Calculated properties

r²SCAN predicts that Be impurity in HfN (space group Fm-3m) (element-rich limits at μi = μi(pure element) or where a vacancy formation energy reaches zero, other compounds neglected) (remark: this method missed its lab check) has a Q (V_Hf mechanism, equilibrium, Hf-rich, from the most stable site) of 4.94 eV, a Q (V_N mechanism, equilibrium, Hf-rich, from the most stable site) of 3.87 eV, a Q (V_Hf mechanism, equilibrium, N-rich, from the most stable site) of 3.20 eV and a Q (V_N mechanism, equilibrium, N-rich, from the most stable site) of 5.68 eV.

PBEsol on r²SCAN geometries gives Fe impurity in HfC (space group Fm-3m) (element-rich limits at μi = μi(pure element) or where a vacancy formation energy reaches zero, other compounds neglected) (remark: the same calculation in r2SCAN missed its lab check; this route is in doubt) a Q (V_Hf mechanism, equilibrium, Hf-rich, from the most stable site) of 11.28 eV and a Q (V_Hf mechanism, equilibrium, C-rich, from the most stable site) of 10.06 eV.